Computed values

1. Au6GaZn6 (space group P6/mmm, #191): r2SCAN meta-GGA ε2^inter(3 eV) 8.1, ε2^inter(5 eV) 4.7
2. Y3PdGa3Si2 (space group P-62m): r2SCAN meta-GGA ε2^inter(3 eV) 22, ε2^inter(5 eV) 8.8
3. Ag4BrF3 (space group Cmmm, #65): r2SCAN meta-GGA ε2^inter(3 eV) 2.2, ε2^inter(5 eV) 3.4
4. Sc4AsSe3 (space group I4/mmm): r2SCAN meta-GGA ε2^inter(3 eV) 4.9, ε2^inter(5 eV) 8.7
5. Ga5PtRh4 (space group P4/mmm, #123): r2SCAN meta-GGA ε2^inter(0.5 eV) 58, ε2^inter(0.75 eV) 39, ε2^inter(1 eV) 25, ε2^inter(1.25 eV) 21, ε2^inter(1.5 eV) 16, ε2^inter(2 eV) 12
6. Mg3Pt2Y (space group C2/m, #12): r2SCAN meta-GGA ε2^inter(0.5 eV) 77, ε2^inter(0.75 eV) 62, ε2^inter(1 eV) 47, ε2^inter(1.25 eV) 29, ε2^inter(1.5 eV) 21, ε2^inter(2 eV) 14
7. Au2SbTe (space group R-3m, #166): r2SCAN meta-GGA ε2^inter(0.5 eV) 91, ε2^inter(0.75 eV) 47, ε2^inter(1 eV) 38, ε2^inter(1.25 eV) 22, ε2^inter(1.5 eV) 19, ε2^inter(2 eV) 15
8. Cu6Al (space group R-3): r2SCAN meta-GGA ε2^inter(3 eV) 5.8, ε2^inter(5 eV) 7.3
9. Ba2Ga5InSr3 (space group P-6m2, #187): r2SCAN meta-GGA ε2^inter(3 eV) 11, ε2^inter(5 eV) 5.6
10. CGeMn3 (space group I4/mcm, #140): r2SCAN meta-GGA ε2^inter(3 eV) 14, ε2^inter(5 eV) 11
11. NaCl-type neptunium monotelluride: r²SCAN+rVV10 ε2^inter(3 eV) 3.9, ε2^inter(5 eV) 7.5
12. NZnZr2 (space group Cmcm, #63): r2SCAN meta-GGA ε2^inter(0.5 eV) 43, ε2^inter(0.75 eV) 39, ε2^inter(1 eV) 31, ε2^inter(1.25 eV) 27, ε2^inter(1.5 eV) 24, ε2^inter(2 eV) 23
13. CaAgGe2 (space group P21/m): r2SCAN meta-GGA ε2^inter(0.5 eV) 27, ε2^inter(0.75 eV) 23, ε2^inter(1 eV) 19, ε2^inter(1.25 eV) 16, ε2^inter(1.5 eV) 15, ε2^inter(2 eV) 13
14. TiPdCuGa (space group F-43m): r2SCAN meta-GGA ε2^inter(3 eV) 17, ε2^inter(5 eV) 9.8
15. InSc6Zn5 (space group Immm, #71): r2SCAN meta-GGA ε2^inter(3 eV) 12, ε2^inter(5 eV) 7.5
16. Ge2SiTe3Y6 (space group C2/m, #12): r²SCAN+rVV10 ε2^inter(0.5 eV) 8.6, ε2^inter(0.75 eV) 10, ε2^inter(1 eV) 12, ε2^inter(1.25 eV) 14, ε2^inter(1.5 eV) 14, ε2^inter(2 eV) 11
17. MnPt2Cu (space group P4/mmm): r2SCAN meta-GGA ε2^inter(3 eV) 16, ε2^inter(5 eV) 5.7
18. Ca4IrPd (space group C2/c): r2SCAN meta-GGA ε2^inter(0.5 eV) 54, ε2^inter(0.75 eV) 43, ε2^inter(1 eV) 31, ε2^inter(1.25 eV) 21, ε2^inter(1.5 eV) 16, ε2^inter(2 eV) 11
19. Nb13Ti3 (space group Amm2, #38): r2SCAN meta-GGA ε2^inter(3 eV) 17, ε2^inter(5 eV) 15
20. HfTiZn6 (space group P-6m2, #187): r2SCAN meta-GGA ε2^inter(3 eV) 17, ε2^inter(5 eV) 13
21. ScMgPt4Ga2 (space group P4/mmm): r2SCAN meta-GGA ε2^inter(0.5 eV) 28, ε2^inter(0.75 eV) 22, ε2^inter(1 eV) 27, ε2^inter(1.25 eV) 28, ε2^inter(1.5 eV) 23, ε2^inter(2 eV) 16
22. Ag3Au3Zn10 (space group P-62m, #189): r2SCAN meta-GGA ε2^inter(3 eV) 8.5, ε2^inter(5 eV) 3.0
23. NOSb2Sr6 (space group Fm-3m, #225): r²SCAN+rVV10 ε2^inter(0.5 eV) 13, ε2^inter(0.75 eV) 5.7, ε2^inter(1 eV) 2.2, ε2^inter(1.25 eV) 3.7, ε2^inter(1.5 eV) 3.3, ε2^inter(2 eV) 0.31
24. Mg4Pd2Zn3 (space group P-3m1): r2SCAN meta-GGA ε2^inter(3 eV) 7.3, ε2^inter(5 eV) 4.2